MnPt2Ag in P4/mmm, neutral Ag-on-Mn antisite, 32-atom cell, from the pure elements by HSE06 (remark: doubtful: it includes the strain energy of another functional's geometry) → defect formation energy 1.94 eV
Ni$_7$Fe in P4/mmm, neutral vacant Ni site (site 1 of 3), nickel-rich, 32 atoms/cell by SevenNet-0 (machine-learned potential) → defect formation energy 1.22 eV